Simulation summary

TlAlF4 in P4/mmm, No. 123 (+3% uniaxial strain along [001]) was studied in DFT (PBEsol), where its E_strain equals 2.213 meV per atom and its uniaxial tensile stress (negative in compression) equals 2.147 GPa.
27R-SiC in R3m, No. 160 (+1.5% uniaxial strain along [1-100]) was studied in PET-OMAD-S (machine-learned potential), where its E_strain equals 3.114 meV per atom and its uniaxial tensile stress (negative in compression) equals 6.477 GPa.